{"compound": "Li2SrAsH", "space_group": "Cmcm", "system": "neutral native Li interstitial, 40-atom cell, from the pure elements", "method": "SevenNet-l3i5 (machine-learned potential)", "defect formation energy [eV]": 0.55}
{"compound": "V4Cr", "space_group": "R-3m", "system": "neutral V vacancy (14-fold site), 35-atom cell, V-rich", "method": "hybrid DFT (HSE06)", "remark": "doubtful: it includes the strain energy of another functional's geometry", "defect formation energy [eV]": 3.63}
{"compound": "PbCd5S3Se3", "space_group": "Cm", "system": "neutral missing Cd atom (site 3 of 5), 36-atom cell, from the pure elements", "method": "DFT (r2SCAN)", "defect formation energy [eV]": 3.19}
{"compound": "La3CoAl3Sn2", "space_group": "P31m", "system": "neutral Al vacancy, 27-atom cell, from the pure elements", "method": "DFT-LDA", "remark": "doubtful: it includes the strain energy of another functional's geometry", "defect formation energy [eV]": 1.46}